According to r2SCAN+rVV10, BaRh (P6₃/mmc, no. 194) has a ΔE_f of -0.18 eV atom⁻¹.
At the r2SCAN with HSE06 band edges level, Be on B's site in AgBO2 (Cc) (in equilibrium with the phases into which the crystal would decompose) (remark: further charges may be stable) shows a formation energy with the Fermi level at midgap of 0.05 eV.
At the r2SCAN with HSE06 band edges level, an erbium-for-terbium substitution in xenotime terbium phosphate (in the growth limit that most favours this defect) (remark: further charges may be stable) shows a formation energy at the VBM for charge state 0 of 0.08 eV.
According to r2SCAN with HSE06 band edges, an aluminum-for-zinc substitution in zinc metagermanate ilmenite has a (0/+1) charge transition level above the VBM of 4.40 eV and a (0/+1) charge transition level below the CBM of 0.02 eV.
At the DFT-HSE06 level, the (011̄2) surface of Al₂S₃ (aluminum sulfide) (R3̄c, no. 167) (S-terminated, with Al beneath, from the bulk band edges) shows an electron affinity of 3.44 eV.
At the DFT-HSE06 level, the nitrogen–tantalum complex (Nᵢ–Ta_Hf) in monoclinic hafnium oxide (remark: Ta_Hf–N_i(-2) can rearrange into a lower defect; Ta_Hf–N_i can rearrange into a lower defect) shows a metastable (−2/−1) charge transition level above the VBM of 2.79 eV and a metastable (−2/−1) charge transition level below the CBM of 2.90 eV.
At the r2SCAN with HSE06 band edges level, a magnesium-for-yttrium substitution in Y₃TaO₇ (C222₁, no. 20) (8c site (0.23, 0.27, 0.26), most favorable growth conditions for this defect) (remark: further charges may be stable) shows a formation energy with the Fermi level at midgap of 0.46 eV.
At the DFT-r2SCAN level, a (1 1 1̄)-oriented ordered Hg₀.₅Cd₀.₅O surface (C2/m, no. 12) (O-terminated, with HgCd beneath) shows a surface energy of 0.42 J/m2.
According to r2SCAN+rVV10, KTl₂ReBr₈ (P2/m, no. 10) has a net spin moment of 0.17 μB per atom.
According to DFT-r2SCAN, a (0 0 1)-oriented AgAl(SO₄)₂ surface (C2/m, no. 12) (terminated by a half layer of Ag, with O beneath, from the bulk band edges) has an ionization potential of 5.83 eV.
According to DFT-r2SCAN, a (0 0 1)-oriented YMoN₃ surface (C2/c, no. 15) (N-terminated, with 2 N beneath, from the bulk band edges) has an ionization potential of 6.84 eV.
According to PBE0, Si on Hf's site next to a vacancy of Hf in HfSiO4 (I41/amd) (remark: the host may rearrange around Si_Hf–v_Hf(+3); the host may rearrange around v_Hf(+2)) has an association energy (Si_Hf⁺¹ + Va_Hf⁺² ⇌ (Si_Hf-Va_Hf)⁺³, energy released on pairing) of 1.72 eV.
At the r2SCAN+rVV10 with HSE06 band edges level, a manganese-for-copper substitution in KCuS (Pnma, no. 62) (in the growth limit that most favours this defect) shows a formation energy with the Fermi level at midgap of 1.86 eV.
According to r2SCAN with HSE06 band edges, a fluorine self-interstitial in Rb₂MoO₂F₄ (Ama2, no. 40) has a luminescence band width at room temperature for capture of a hole by the defect with charge -1 of 0.75 eV.
According to DFT-r2SCAN, the (100) surface of HfTiN2 (P4/mmm) (ending in half a plane of HfN over TiN) has a surface energy of 2.18 J/m2.
According to DFT-HSE06, a (101̄0)-oriented Ba₅Nb₄O₁₅ surface (P3̄m1, no. 164) (terminated by a half layer of O, with Ba₂NbO₂ beneath, from the bulk band edges) has an electron affinity of 2.21 eV.
At the r2SCAN on a learned potential's paths level, germanium diffusing interstitially in Ba₂MgIr₄Ge₄ (Cmcm, no. 63) (path: the easiest) shows a migration energy barrier of 0.59 eV.
According to DFT-HSE06, a (1 0 0)-oriented K₃CaHP₂O₈ surface (C2/m, no. 12) (O-terminated, with K beneath, from the bulk band edges) has an ionization potential of 7.95 eV.
At the r2SCAN+rVV10 level, Ta₃SIBr₆ (P3m1, no. 156) shows a volume per atom of 25.8 Å3/atom.
According to r2SCAN with HSE06 band edges, the lithium interstitial in alpha-magnesium arsenide (in the growth limit that most favours this defect) has a formation energy at the VBM for charge state +1 of -1.48 eV and a formation energy at the VBM for charge state 0 of 0.54 eV.
According to r2SCAN+U, a random alloy of Mo0.25Mn0.75O2 (P42/mnm) has a mixing enthalpy of -17.0 meV per atom, an enthalpic interaction parameter of -0.272 eV per shared site, a total spin moment per atom of 0.92 μB per atom, a volumetric mass density of 5.33 g/cm^3 and a deviation from Vegard's law, (V − V_Vegard)/V_Vegard of 3.1 %.
According to DFT-HSE06, the hydrogen–gallium complex (Hᵢ–Ga_In) in bixbyite indium oxide (Ia3̄, no. 206) (remark: shallow levels aren't counted) has an only stable charge state of 1 e.
According to DFT-r2SCAN, the (1 1 0) surface of PbZrF₆ (lead hexafluorozirconate) (Cmme, no. 67) (terminated by 2 F, with F beneath, from the bulk band edges) has an ionization potential of 8.62 eV.
At the DFT-HSE06 level, a tin-for-antimony substitution in Pa₃Rh₃Sb₄ (I4̄3d, no. 220) shows a (−1/0) charge transition level above the VBM of 0.00 eV and a (−1/0) charge transition level below the CBM of 0.91 eV.